At the HSE03 level, a Hᵢ× center in hexagonal lanthanum oxysulfide (30-atom cell) shows a computed widest gap near the Fermi level of 2.451 eV, a computed gap between filled and empty levels of 0.941 eV, a net spin moment of the cell of 1 μB and a largest spin moment on one atom of 0.287 μB. According to DFT-PBEsol, CuY (No. 221) has a volume of 20.1 Å³ per atom. According to DFT (LDA), a Fᵢ× center in ZnMgO₂ (No. 187) (32-atom cell, from the pure elements) (remark: doubtful: it includes the strain energy of another functional's geometry) has a defect formation energy of -0.96 eV. At the DFT-r2SCAN level, an In(Hf) center in TiHf₂S₆ (No. 164) (25% In) (remark: doubtful) shows a net spin moment of the cell of 0.010 μB and a largest spin moment on one atom of 0.003 μB. According to HSE06@PBE, a thin film exposing the (111) face of cadmium(II) fluoride (about 10 Å thick) has a computed band gap of 5.12 eV. According to DFT-HSE06, Janus SnSSe has a computed smallest direct gap of 2.077 eV. At the vdW-DF-C09 level, the GaInSe₂ (110) surface (No. 123) (5.8 Å film) shows a density of states within about 0.2 eV of the Fermi level of 0.403 states/eV per atom. At the EAM (force field) level, Pb₃MgAg₄Pt₄ (No. 25) (remark: doubtful: it relaxed to a cell whose proportions differ from the given one's by over 8%) shows an elastic Debye temperature of 169.4 K. At the RPBE level, the SnSi₂ (100) surface (No. 141) (4.1 Å film, hydrogen-capped) shows an ionization potential of 4.59 eV. According to DFT-r2SCAN, an Ag(Mg) center in ringwoodite (magnesium orthosilicate) (1 in 16) has a net spin moment of the cell of 1 μB and a largest spin moment on one atom of 0.406 μB. At the DFT-r2SCAN level, a Mg(Ag) center in rock-salt silver(I) chloride (No. 225) (6.25% Mg) shows a lattice constant a of 5.563 Å, a mean distance from the doped site to its 6 nearest neighbours of 2.532 Å and a change in volume per atom of 1.171 %. According to DFT-PBE, O substituting for N in rock-salt HfN (Fm-3m) (1 in 27) has a lattice constant a of 4.535 Å, a mean distance from the doped site to its 6 nearest neighbours of 2.345 Å and a change in volume per atom of 0.096 %. According to HSE03, Mg3CdS4 (Pm-3m) (remark: doubtful: it includes the strain energy of another functional's geometry) has an energy of mixing from CdS and MgS in the Fm-3m structure of 26.39 meV/atom. According to DFT-PBE, the iron (001) surface (No. 225) (3.4 Å film) (remark: doubtful: it includes the strain energy of another functional's geometry) has a surface energy of 3.64 J/m². Experiment gives Fe (Im-3m) a mean surface energy of 2.17 J/m². According to DFT-PBEsol, the (010) surface of TaNbB2 (Amm2) (8.2 Å film) has a work function of 4.18 eV. At the DFT (LDA) level, InNb₄C₃ (No. 194) (remark: doubtful: it includes the strain energy of another functional's geometry) shows an energy of formation of -0.63 eV per atom.